{"compound": "LaCoBC", "space_group": "P4/nmm", "system": "neutral B vacancy, 32-atom cell, from the pure elements", "method": "PBEsol", "energy of formation [eV]": -1.49}
{"compound": "rubidium potassium thallium bromide Rb2KTlBr4", "space_group": "P2/m", "system": "neutral point defect V_Rb (site 2 of 2), 32-atom cell, μi = μi(pure element)", "method": "PBEsol", "energy of formation [eV]": 4.17}
{"compound": "cadmium tin oxide Cd2SnO4", "space_group": "C2/m", "system": "neutral point defect V_Cd, 28-atom cell, μi = μi(pure element)", "method": "PET-OMat-S (machine-learned potential)", "energy of formation [eV]": 4.50}
{"compound": "lead tin telluride Pb5Sn3Te8", "space_group": "Cmmm", "system": "neutral point defect V_Te (site 1 of 5), 32-atom cell, μi = μi(pure element)", "method": "PET-OMAD-S (machine-learned potential)", "energy of formation [eV]": 1.89}
{"compound": "Zr3Se4Te2", "system": "neutral point defect V_Se (site 1 of 2) in a sheet, 27-atom cell, μi = μi(pure element)", "method": "LDA", "remark": "doubtful: it includes the strain energy of another functional's geometry", "energy of formation [eV]": 2.82}
{"compound": "Na2HOBr", "space_group": "P21/m", "system": "neutral Li interstitial, 30-atom cell, from the pure elements", "method": "r2SCAN+D4", "energy of formation [eV]": 1.59}
{"compound": "Pd2Ni2AgIn5", "space_group": "P3m1", "system": "neutral In vacancy (site 4 of 5), 30-atom cell, from the pure elements", "method": "BEEF-vdW", "energy of formation [eV]": 1.56}
{"compound": "TaNb2CN2", "space_group": "P3m1", "system": "neutral point defect V_C (site 1 of 2), 48-atom cell, μi = μi(pure element)", "method": "PBEsol", "energy of formation [eV]": 1.70}
{"compound": "platinum nickel silicide Pt5Ni3Si8", "space_group": "Pm", "system": "neutral point defect V_Pt (site 1 of 5), 32-atom cell, μi = μi(pure element)", "method": "HSE06", "remark": "doubtful: it includes the strain energy of another functional's geometry", "energy of formation [eV]": 2.39}
{"compound": "Ir-Ni compound Ir3Ni5", "space_group": "Cmmm", "system": "neutral point defect V_Ir (next to 2 Ir and 10 Ni), 32-atom supercell, Ni-rich conditions", "method": "PBEsol", "energy of formation [eV]": 1.68}
{"compound": "Nb2W2Ge3Si5", "space_group": "Pmm2", "system": "neutral Nb-on-W antisite (next to 6 Ge and 4 Si), 24-atom cell, from the pure elements", "method": "TM", "remark": "doubtful: it includes the strain energy of another functional's geometry", "energy of formation [eV]": -0.73}
{"compound": "Y4Sb3Bi", "space_group": "Pm-3m", "system": "neutral Bi interstitial, 32-atom cell, from the pure elements", "method": "r2SCAN", "energy of formation [eV]": 4.58}